Computed values

We ran r²SCAN with spin–orbit coupling on CuAu-ordered In₀.₅Ga₀.₅P [P4̄m2] and found that its spin splitting ΔEVB is 0.00 meV and its conduction-electron spin splitting is 0.00 meV.
We ran r²SCAN+rVV10 on AgTe2Se4 [P-1] and found that its elastic tensor component C45 is 0.8 GPa, its elastic tensor component C46 is 0.6 GPa and its elastic tensor component C56 is -2.3 GPa.
We ran r²SCAN on AgIrTi₄ [P4/mmm] and found that its imaginary part of the interband dielectric function at 3 eV is 14 and its imaginary part of the interband dielectric function at 5 eV is 8.7.
When B₄Ni₂Sc [Immm] is calculated with r²SCAN, the Drude plasma frequency is 3.89 eV, the r.m.s. Fermi speed is 3.17 ×10⁵ m/s, the product of electrical resistivity ρ and carrier mean free path λ is 11.7 ×10⁻¹⁶ Ω m², the min. plasma freq. is 3.50 eV, the highest plasma frequency ωp in any direction is 4.30 eV and the resistivity scaling figure of merit ρλ for the best axis is 9.13 ×10⁻¹⁶ Ω m².
We ran r²SCAN+rVV10 on C₆H₁₆F₄N₂Si [P2₁] and found that its modulus of elasticity in shear is 7.3 GPa, its modulus of elasticity is 18.8 GPa, its Poisson coefficient is 0.29, its calculated density is 1.61 g/cc, its bulk modulus (K) is 15.0 GPa and its universal anisotropy factor AU is 2.1.
We ran r²SCAN on Co₅W [P6̄2m] and found that its imaginary part of the interband dielectric function at 0.5 eV is 95, its imaginary part of the interband dielectric function at 0.75 eV is 52, its imaginary part of the interband dielectric function at 1 eV is 37, its imaginary part of the interband dielectric function at 1.25 eV is 39, its imaginary part of the interband dielectric function at 1.5 eV is 40 and its imaginary part of the interband dielectric function at 2 eV is 31.
We ran r²SCAN on GeIn₃Sr₂ [Cm] (remark: metallic, and in good metals electrons carry most of the heat) and found that its B/G is 1.96, its speed of longitudinal sound waves is 3.45 km s⁻¹, its shear sound velocity is 1.90 km s⁻¹, its mean sound speed is 2.12 km s⁻¹, its Debye temperature is 206 K and its minimum lattice thermal conductivity κ_min is 0.43 W m-1 K-1.
We ran r²SCAN on Sr3AgAu3 [C2/m] and found that its partial DOS of Sr 4d states at EF per eV and Sr atom is 0.62, its partial DOS of Ag 4d states at EF per eV and Ag atom is 0.031 and its partial DOS of Au 5d states at EF per eV and Au atom is 0.047.
When Ca₁₂SnZn₆ [Im3̄] is calculated with r²SCAN, the L* (CIELAB colour) is 82, the CIE a* is 1, the b* is 1 and the C* (CIELAB color) is 2.
When In₅Ir₂Sr [Immm] is calculated with r²SCAN, the bulk modulus K is 71 GPa.
We ran r²SCAN+rVV10 on RbCuAu2S2 [C2/m] and found that its ΔE(VB1–VB2) is 0.37 eV.
When BeO₂Rb₂ [P2₁/c] is calculated with r²SCAN shifted to the HSE06 gap, the direct absorption edge (α = 1 μm⁻¹) is 4.77 eV, the computed optical absorption onset relative to Eg is 0.47 eV, the direct absorption edge (α = 10 μm⁻¹) is 6.34 eV, the α at 589 nm (direct transitions only) is 0.00 per μm and the ideal solar cell efficiency for a 0.5 μm thick absorber with direct absorption only is 0.0 %.
We ran r²SCAN on ScTa2B6 [P6/mmm] and found that its imaginary part of the interband dielectric function at 3 eV is 13 and its imaginary part of the interband dielectric function at 5 eV is 8.2.
We ran r²SCAN+U on Co₂O₇PV [Cm] and found that its B/G is 2.82, its speed of longitudinal sound waves is 6.75 km s⁻¹, its shear sound velocity is 3.31 km s⁻¹, its mean sound speed is 3.72 km s⁻¹, its Debye temperature is 492 K and its minimum lattice thermal conductivity κ_min is 1.5 W m-1 K-1.
When C₁₆H₁₈ [C2/c] is calculated with r²SCAN+rVV10, the electron density-of-states effective mass is 3.5 m₀, the 300 K effective density of conduction-band states NC is 1.6e+20 cm⁻³, the CB1–CB2 separation is 0.00 eV, the mh* is 3.1 m₀, the mh* (DOS) is 3.5 m₀ and the 300 K effective density of valence-band states NV is 1.7e+20 cm⁻³.
We ran r²SCAN+rVV10 on As₂Te₅ [C2/m] and found that its imaginary part of the interband dielectric function at 3 eV is 24 and its imaginary part of the interband dielectric function at 5 eV is 4.3.